Computed values

r2SCAN meta-GGA gives Y2NiRu [Fm-3m] a bulk modulus of 100 GPa.
r2SCAN meta-GGA predicts that Ta6RhIr [Pm-3, No. 200] has a unscreened plasma energy of free electrons of 3.76 eV, a lowest plasmon of 23.16 eV, a sunlight absorbed by an opaque piece of 36 %, a daylight through a 10 nm film of 10 % and a mean interband ε2 from 800 to 2500 nm of 55.
r2SCAN meta-GGA gives YZn2In2 [I4/mmm, No. 139] a unscreened plasma energy of free electrons of 4.65 eV, a least unscreened plasma energy over polarisations of 3.67 eV, a lowest plasmon of 12.48 eV, a sunlight absorbed by an opaque piece of 40 %, a daylight through a 10 nm film of 15 % and a width of hyperbolic range of 0.00 eV.
r2SCAN meta-GGA gives Zr2Mn3Al [P63/mmc] a colour CIELAB (L*) of 79, a colour CIELAB (a*) of 1, a colour CIELAB (b*) of 2 and a colour CIELAB (C*) of 3.